[r2SCAN] Ni₅SiB₂ (space group I4/mcm): volume = 9 Å³/atom